First-principles data

crystal & case & functional & remark & interatomic Cl-La distance in the activated complex (bond made by the reaction) [angstrom] & interatomic Ti-F distance in the activated complex (bond made by the reaction) [angstrom] & titanium-chlorine distance in the transition-state geometry, for the bond that breaks [angstrom] & F-La distance at the transition state, a bond that the reaction breaks, shorter of two [angstrom] & F–La distance at the saddle point, longer of two bonds broken by the reaction [angstrom] & ν$_{imag}$ of the transition state (lower bound) [cm-1] \\
\hline
LaF3(0001) & ligand transfer F* + TiCl4 → Cl* + TiFCl3, which hands Cl to a top La atom (originally bonded to 9 F; already with 2 Cl in place of as many F), 1.33 nm² cell & r2SCAN+rVV10 & other bonds change too & 2.94 & 1.79 & 3.15 & 2.58 & 5.42 & 18 \\